DFT results

| Compound | Symmetry | Theory | Result |
|---|---|---|---|
| monoclinic SrAgScSe3 (strontium silver scandium selenide) | #12 | r²SCAN | elastic stiffness C11 99.0 GPa; elastic stiffness C12 31.6 GPa; elastic stiffness C13 42.0 GPa; elastic stiffness C22 103 GPa; elastic stiffness C23 39.1 GPa; elastic stiffness C33 92.3 GPa |
| hexagonal intermetallic Mg14NbCu | #187 | r²SCAN | elastic stiffness C11 73.9 GPa; elastic stiffness C12 35.5 GPa; elastic stiffness C13 18.1 GPa; elastic stiffness C33 107 GPa; elastic stiffness C44 26.1 GPa |
| MnPd2Au | P4/mmm | r²SCAN | elastic stiffness C11 207 GPa; elastic stiffness C12 115 GPa; elastic stiffness C13 140 GPa; elastic stiffness C33 209 GPa; elastic stiffness C44 88.1 GPa; elastic stiffness C66 68.6 GPa |
| monoclinic C8H8Cu2N8 | #14 | r2SCAN+rVV10 | elastic stiffness C44 13.4 GPa; elastic stiffness C55 26.7 GPa; elastic stiffness C66 9.6 GPa; elastic stiffness C15 20.9 GPa; elastic stiffness C25 -4.6 GPa; elastic stiffness C35 16.2 GPa |